Simulation summary

Al at the Σ11 (113)[1-10] symmetric tilt grain boundary in bcc Mo, substituting for Mo 1.5 Å from the boundary plane, one solute atom per 0.99 nm² | r2SCAN (remark: this method missed its lab check) | segregation energy from a substitutional site in bulk Mo (negative if bound) -0.14 eV